Calculated properties

Task: estimate the r2SCAN result for Ta2W3VC6 (space group Cm) ((010) plane strained biaxially by -3%, remaining dimensions unchanged).
Answer: density of states N(E) averaged over approximately EF ± 0.4 eV 0.484 states/eV per atom, E(ε) − E(0) 52.68 meV atom⁻¹ and mean in-plane normal stress in the tension-positive convention -28.05 GPa

Q: What does PBEsol give for TiNbSi4 (space group P21/m) (on the lattice of TiVSi4)?
A: The density of states N(E) averaged over approximately EF ± 0.4 eV is 0.381 states/eV per atom.

Q: What does rev-vdW-DF2 give for Cr2PCl (space group P4mm)?
A: The density of states N(E) averaged over approximately EF ± 0.4 eV is 0.780 states/eV per atom and the largest local spin magnetic moment μ_spin is 0.500 μB.

Task: estimate the SCAN result for Ni2Ge (space group Pnma).
Answer: density of states N(E) averaged over approximately EF ± 0.4 eV 0.470 states/eV per atom

Q: What does LDA give for Hf5NbCN5 (space group P3m1)?
A: The density of states N(E) averaged over approximately EF ± 0.4 eV is 0.300 states/eV per atom.

Q: What does PBE give for Ta5Ge3 (space group I4/mcm) (+1% biaxial strain in the (001) plane)?
A: The density of states N(E) averaged over approximately EF ± 0.4 eV is 0.394 states/eV per atom, the E(ε) − E(0) is 3.689 meV atom⁻¹ and the mean in-plane normal stress in the tension-positive convention is 3.484 GPa.

Task: estimate the PBE result for Sr3CdFe2O6 (space group C2/m) (-1.6% biaxial strain in the (100) plane).
Answer: density of states N(E) averaged over approximately EF ± 0.4 eV 0.352 states/eV per atom, spin polarisation of the electronic states near the Fermi level -54.79 %, largest local spin magnetic moment μ_spin 2.812 μB, E(ε) − E(0) 5.169 meV atom⁻¹ and mean in-plane normal stress in the tension-positive convention -3.124 GPa

Task: estimate the r2SCAN result for MoWN2 (space group P-6m2) (P-6m2-ordered, unlike-pair fraction 6%).
Answer: density of states N(E) averaged over approximately EF ± 0.4 eV 0.435 states/eV per atom and ΔE relative to the P-6m2 ordered structure (12% unlike pairs) 2.480 meV atom⁻¹